Calculated properties

Q: What does r2SCAN meta-GGA give for Fe2Pt5Ni3 in C2/m?
A: The net magnetization is 1.1 μB per atom.

Task: estimate the DFT (PBEsol) result for LaCo in P63/mmc (remark: doubtful).
Answer: net magnetization 0.3 μB per atom

Task: estimate the rev-vdW-DF2 result for VSn2SSe5 in P3m1 (on the lattice of TaSn2SSe5).
Answer: net magnetization 0.1 μB per atom

Q: What does LDA+U give for Rb2MnF5 in P4/mmm?
A: The net magnetization is 0.5 μB per atom.